Calculated properties

Neutral cadmium on the silver site in trigonal Ag3 C6 Cd1 N6 Rb1 in P312 (34-atom cell, from the pure elements) was studied in PBEsol+D3(BJ) (remark: doubtful: it includes the strain energy of another functional's geometry), where its formation enthalpy equals 0.66 eV.
The (1 0 0) facet of tetragonal ordered In0.5Ga0.25Al0.25Te in I-42m (16.6 Å film) was studied in LDA (remark: doubtful: the cells may differ in a second way, such as a distortion that only some of them made, so their differences needn't come from the stated change), where its calculated smallest valence-to-conduction band gap at the same k-point equals 0.345 eV.
Selenium on the nitrogen site (site 2 of 3) in alpha-P3N5 in C2/c (1 in 20) was studied in LDA (remark: doubtful: it includes the strain energy of another functional's geometry), where its ΔE_sub equals 5.14 eV.
monoclinic Hg11 Li1 Se6 Te6 in Cm (close pair) was studied in r²SCAN, where its lattice parameter a equals 7.764 Å, its lattice parameter b equals 13.44 Å, its c equals 29.39 Å and its minimum distance between the two lithium atoms equals 4.213 Å.
Within PBEsol, triclinic ordered Hf0.5Zr0.5GeO4 in P-1 is found to have a CBM effective mass of 0.47 m_e.
Within MS1, Cs4CdFeF8 in Cmmm is found to have a net spin moment of 0.29 μ_B/atom.
Within HISS, the (0 0 1) facet of tetragonal La1 O4 V1 in I41/a (5.9 Å film) is found to have a CBM depth below vacuum of 2.77 eV.
monoclinic Ag3 Al1 in C2/m was studied in PET-OMAD-S (machine-learned potential), where its cell volume per atom equals 16.2 Å³ per atom.
Within BLYP, MnPdP in P31m is found to have an electronic density of states near the Fermi level (within about 0.4 eV) of 0.634 states/eV per atom, a spin polarisation of the electronic states near the Fermi level of -50.33 % and a largest on-site spin moment of 2.251 μ_B.
Within HSE06, Cd substituting for Al (8-fold site) in ScCu4ZnAl2 in P4/mmm (1 in 8) is found to have an electronic density of states near the Fermi level (within about 0.4 eV) of 0.268 states/eV per atom.
Within PBEsol, the neutral niobium vacancy (8-fold site) in monoclinic Nb2 Te3 in P21/m (30-atom cell) (remark: doubtful: it relaxed to a cell whose proportions differ from the given one's by over 8%) is found to have an electronic density of states near the Fermi level (within about 0.4 eV) of 0.537 states/eV per atom.
Within PBEsol, the neutral nickel vacancy (site 1 of 4) in monoclinic La3 Ni8 Y1 in Cm (36-atom cell, from the pure elements) is found to have a formation enthalpy of 1.89 eV.
Boron on the germanium site (site 4 of 4) in tetragonal Ge7 Sn5 in P-4m2 (1 in 14) was studied in PBEsol, where its electronic density of states near the Fermi level (within about 0.4 eV) equals 0.147 states/eV per atom.
Within v2-sregTM, a thin film exposing the (001) face of Cu1 Nb2 (about 9 Å thick, with Zr for the outermost Nb) is found to have an electronic density of states near the Fermi level (within about 0.2 eV) of 1.004 states/eV per atom.
Within revTPSS, a neutral carbon interstitial in tetragonal B1 Ge2 Ru2 Sr1 in P4/mmm (24-atom cell, from the pure elements) (remark: doubtful: it includes the strain energy of another functional's geometry) is found to have a formation enthalpy of 1.77 eV.
The neutral arsenic vacancy (site 3 of 3) in monoclinic ordered In1.5Ga1.5NAs2 in Cm (36-atom cell) was studied in r²SCAN, where its calculated electronic gap between occupied and empty levels equals 0.000 eV and its calculated maximum gap around the Fermi energy equals 0.203 eV.